Task: estimate the HSE result for V_O–2F complex near the interface of a-La2O3 on a-SiO2 (0.5 Å into the amorphous La2O3 from interface 1) (remark: one site in one model; shallow levels aren't counted).
Answer: q(EF = E_VBM), a-La2O3 0.00 e and q at EF = E_CBM of amorphous La2O3 -2 e